DFT results

r²SCAN predicts that BeGa23Nb5PO48 (space group Cm) (remark: the magnetic order is undecided) has a largest atomic magnetic moment of 0.19 μ_B, a volume magnetization μ0M of 0.01 T and an energy by which FM order is favored over the best competing order of 0.0 meV per magnetic atom.